Compound; Space group; Case; lab value; Theory; Result
In2GaP3; I-4m2; under an applied pressure of 2 GPa; -; PBEsol; atomic volume 22.9 Å³ per atom
SrZnOTe; P63mc; ε_biax = -1.5% in the (10-10) plane; -; r²SCAN; calculated smallest direct gap 2.512 eV
Cu4Si; Cmmm; -; -; WC; DOS near EF (about ±0.2 eV) 0.349 states/eV per atom
A15 iron; -; -; Fe (Im-3m): band gap 0 eV (a metal, no gap); r²SCAN; calculated bandgap 0.00 eV
Zn2PBr; I-42d; -1.5% uniaxial strain along [001]; -; HSE06; calculated smallest direct gap 2.905 eV
LiYSe2; R-3m; -; -; r²SCAN; E_form -1.98 eV/atom
FrCsTiCl6; F-43m; -; -; r²SCAN; E_form -2.15 eV/atom
CsNaMg2Sb2; P4mm; -; -; AM05; calculated smallest direct gap 0.948 eV
BaMgO2; Cmcm; -; -; PET-OMAD-S (machine-learned potential); atomic volume 15.6 Å³ per atom
Pb3HgS2Te2; P3m1; -; -; PBEsol; E_form -0.23 eV/atom
hexagonal iron germanide; -; under uniaxial strain of -3.6% in the [1-100] direction, other dimensions fixed; -; HSE06; lowest Γ-point phonon frequency excluding acoustic modes (imaginary reported as negative) 96.17 cm⁻¹
Rb2Na2MgZn3As4; Fmm2; under an applied pressure of 1.5 GPa; -; BEEF-vdW; atomic volume 24.9 Å³ per atom
Mg4Ag3In; P4/mmm; -; -; PET-OMAD-S (machine-learned potential); bulk modulus B0 61 GPa
HgGeSb2; R-3m; using the InGeSb2 cell parameters; -; PBEsol; "DOS near EF (about ±0.2 eV) 0.521 states/eV per atom; mean Fermi velocity ⟨vF⟩ 9.799 10⁵ m/s"
Zr2VCN; C2; -; -; r²SCAN; ρ(300 K) 82.6 μΩ cm
Ni2CuAl2; P3m1; -; -; EAM (force field); lowest Γ-point phonon frequency excluding acoustic modes (imaginary reported as negative) 113.4 cm⁻¹